First-principles data

crystal; space group; system; experiment; functional; remark; result
Pb2SSe; P4/mmm; (001) biaxial strain, ε = -1.2%; -; PET-MAD-S 1.6 (machine-learned potential); -; atomic volume 28 Å^3/atom
WCrO6; P4/mmm; -; -; PET-OMat-S (machine-learned potential); -; lowest ω_opt(Γ) (< 0 if imaginary) -275.9 cm-1
MoSTe; Cm; +4.5% [001] uniaxial strain, lateral dimensions fixed; -; PBE0@PBE; -; calculated band gap 1.5 eV
Ge4SSeTe2; C2/m; -; -; DFT (PBE); -; E_form -0.1 eV/atom
SnSi3C4; P3m1; (0001) biaxial strain, ε = +3%; -; GFN1-xTB (tight binding); -; atomic volume 12 Å^3/atom
Al3NP2; P3m1; (0001) biaxial strain, ε = +3%; -; GW (G₀W₀@PBEsol); -; calculated band gap 1.0 eV
delta-AuSn; -; -; melting point = 418 °C (thermal analysis); DFT (PBEsol); -; "DOS within ~0.2 eV of EF 0.326 states/eV per atom; Fermi velocity averaged over the Fermi surface 11.50 10⁵ m/s; temperature of fusion (T_fus) 640.8 K"
Zr2Br5Cl3; P1; (010) biaxial strain, ε = -1.2%; -; DFT (LDA); doubtful; directionally averaged hole effective mass (harmonic mean) 1.234 m0